Task: estimate the PET-OMat-S (machine-learned potential) result for tetragonal YFe₂Ga₂C [P4/mmm] (remark: without LO-TO splitting).
Answer: maximum zone-center phonon frequency (no LO-TO splitting) 524 cm^-1

Task: estimate the PET-OMat-S (machine-learned potential) result for cubic Pb₂FeWO₆ [Fm3̄m] (remark: without LO-TO splitting).
Answer: maximum zone-center phonon frequency (no LO-TO splitting) 831 cm^-1